{"compound": "amorphous InGaZnO4", "system": "O atom (bonded to 2 In and 1 Ga; 3.02 Å from the defect) at interstitial H (charge -1; as a hydroxyl; nearest metals Ga at 2.4 Å, In at 2.6 Å, Ga at 2.7 Å, Zn at 2.8 Å and In at 3.3 Å)", "method": "r²SCAN", "remark": "such values missed their lab check; a learned potential made the glass; it may ionize in a larger cell; metals trap two of the electrons, and in HSE06 such forms are almost never as stable as charge +1", "¹⁷O NMR quadrupolar coupling parameter C_Q [MHz]": 6.01, "EFG asymmetry parameter η": 0.31}